Calculated properties

We ran r2SCAN on Be2Rh2Eu (I4/mmm, no. 139) and found that its magnetization M is 0.00 μ_B/atom.
When Ni2CeGe2 (I4/mmm, no. 139) is calculated with r2SCAN, the magnetization M is 0.00 μ_B/atom.
We ran r2SCAN+rVV10 on TlSbF4 (Cmc21) and found that its magnetization M is 0.00 μ_B/atom.
We ran r2SCAN+rVV10 on Hf8B3Te6 (R-3m) (remark: the magnetic order is undecided) and found that its magnetization M is 0.05 μ_B/atom.